Calculated properties

r²SCAN+rVV10 run on La6BiSe5 [C2/m] finished: L* value = 53, CIELAB red-green coordinate a* = -13, yellowness (b*) = -5, C* = 14
DFT-r2SCAN run on Ti3ZnN [P63/mmc] finished: L* value = 80, CIELAB red-green coordinate a* = -4, yellowness (b*) = 4, C* = 6